Task: estimate the HSE06 result for F5 Nb1 O1 Tl2 (#107).
Answer: calculated direct band gap 5.00 eV